DFT results

Compound, Space group, Case, Functional, Remark, Result
cubic aluminum (Al), #225, substitutional Ag impurity, PBEsol + defect scattering theory, -, dilute-limit defect resistivity per at.% 1.14 μΩ cm per at.%
Si0.5Ge0.5(100)-(2×1) with its dimer atoms each bearing one H, -, "etch step (*Ge)(*GeH)(*Si)SiF + HF(g) → (*Ge)(*Si)SiF2 + *GeH2 (HF breaking the Si-Ge dimer bond), initial bond lengths at one Si site: Si–F 1.61 Å, Si–Si 2.36 Å, Si–Ge 2.39 and 2.45 Å, cell area 1.22 nm²", transition-state theory on ωB97M-V//r2SCAN+rVV10, r2SCAN+rVV10 missed its lab check on barriers; one random arrangement of the alloy, "log10 of the reaction rate per free site (s⁻¹) from the gas at 1 Torr and 25 °C -15.7; log10 of the reaction rate per free site (s⁻¹) from the gas at 1 Torr and 250 °C -7.6; log10 of the reaction rate per free site (s⁻¹) from the gas at 1 Torr and 600 °C -3.2; common logarithm of the elementary-step rate constant in s⁻¹ at 25 °C, referenced to the adsorbed state -11.9; common logarithm of the elementary-step rate constant in s⁻¹ at 250 °C, referenced to the adsorbed state -1.4; common logarithm of the elementary-step rate constant in s⁻¹ at 600 °C, referenced to the adsorbed state 4.1"
amorphous In-Ga-Zn-O (In:Ga:Zn = 2:1:2), -, "Zn atom (neighbours O at 2.03, 2.05, 2.06 and 2.09 Å; nearest metal In at 2.97 Å; 2.15 Å from the defect) at an O vacancy (charge +1; the missing O was bonded to 2 Ga and 1 Zn; nearest metals Ga at 1.6 Å, Zn at 2.2 Å, Ga at 2.7 Å, Zn at 2.9 Å and Ga at 3.4 Å)", LAK on r2SCAN geometries, a learned potential made the glass; this form is never the stable one in HSE06, site-projected s spin magnetisation (PAW sphere) 0.007 electrons; spin-up minus spin-down p occupancy of the atom's PAW sphere 0.012 electrons; d spin density integrated over the atom's PAW sphere 0.015 electrons
gas-phase dissociation TiCpBr3 → TiBr3 + Cp, -, -, PBE0-D3(BJ)//ωB97X-D3(BJ), not checked against measurements, BDE(0 K) 3.14 eV